{"formula": "Ti₂Se", "sg": "#129", "xc": "r²SCAN", "ρ × λ parallel to the c axis [10⁻¹⁶ Ω m²]": 236.0}
{"formula": "SrMgPdSi₂", "sg": "#119", "xc": "r²SCAN", "ρ × λ parallel to the c axis [10⁻¹⁶ Ω m²]": 17.63}
{"formula": "NbV₅", "sg": "#164", "xc": "GGA-PBEsol", "ρ × λ parallel to the c axis [10⁻¹⁶ Ω m²]": 5.193, "νH": 0.400, "longitudinal wave velocity of the polycrystalline aggregate [km/s]": 5.923, "shear sound speed (polycrystalline) [km/s]": 2.417, "θD from elastic constants [K]": 340.1}
{"formula": "LaCu₃Si", "sg": "#99", "xc": "r²SCAN", "ρ × λ parallel to the c axis [10⁻¹⁶ Ω m²]": 10.41}
{"formula": "titanium diantimonide (TiSb₂)", "sg": "#129", "xc": "r²SCAN", "ρ × λ parallel to the c axis [10⁻¹⁶ Ω m²]": 111.4}
{"formula": "W₄Pt", "sg": "#166", "xc": "r²SCAN", "ρ × λ parallel to the c axis [10⁻¹⁶ Ω m²]": 7.586}
{"formula": "Ta₃Mo₂Rh", "sg": "#123", "xc": "r²SCAN", "ρ × λ parallel to the c axis [10⁻¹⁶ Ω m²]": 19.34}
{"formula": "Ni₃InSn₂", "sg": "#191", "xc": "GGA-PBEsol", "ρ × λ parallel to the c axis [10⁻¹⁶ Ω m²]": 9.709, "νH": 0.300, "longitudinal wave velocity of the polycrystalline aggregate [km/s]": 4.860, "shear sound speed (polycrystalline) [km/s]": 2.596, "θD from elastic constants [K]": 337.2}